| Formula | System | Method | Remark | q(EF = E_VBM), 4H-SiC [e] | Defect charge state with the Fermi level at the conduction band edge of 4H-SiC [e] |
|---|---|---|---|---|---|
| regular C-C bond with added 2 F near the interface of SiO2 on the polar faces of 4H-SiC (model 4) | 1.1 Å into the 4H-SiC from interface 1, the Si face, (0001), of 4H-SiC against SiO2 | DFT-r2SCAN | one site in one model; shallow levels aren't counted; the passivant doesn't stay bonded at the defect; the defect moves or rebonds away from this site | 0.00 | -2 |